Computed values

According to LAK on r2SCAN geometries, an In atom (bonded to 5 O and 1 H; to 6 O without the defect; 1.98 Å from the defect) at an O vacancy holding two H (charge 0; as two H on metals; the missing O was bonded to 2 In and 2 Ga; nearest metals Ga at 1.8 Å, In at 2.1 Å, Ga at 2.4 Å, In at 2.5 Å and In at 3.6 Å) in melt-quenched amorphous InGaZnO$_{4}$ (quench rate 270 K/ps) (remark: such values missed their lab check, which had only other elements; a learned potential made the glass; the sign means little, as η is near 1) has a C_Q(¹¹⁵In) of -132 MHz.